near-interface oxygen vacancy at SiO₂/4H-SiC(112̄0), 0.6 Å deep in the a-SiO₂ layer measured from interface 2, bonded to 1 C and 1 Si
functional: TASK
remark: one site in one model; the same calculation in HSE06 missed its lab check
Et − Ev (+1/0), 4H-SiC: 0.42 eV